DFT results

According to PBE+D3(BJ), ordered AlTe0.25Se0.25S0.5 (P3m1, no. 156) has a bulk modulus B0 of 31 GPa.

At the SevenNet-l3i5 (machine-learned potential) level, Co2PdNi2 (R-3m, no. 166) shows a bulk modulus B0 of 191 GPa.

According to PET-OMAD-S (machine-learned potential), Ga2Al4NP5 (P3m1) has a bulk modulus B0 of 88 GPa.

Experiment gives InAs (cubic, F-43m) a bulk modulus of 58 GPa. At the r²SCAN+rVV10 level, wurtzite indium(III) arsenide (P63mc, no. 186) shows a bulk modulus B0 of 60 GPa.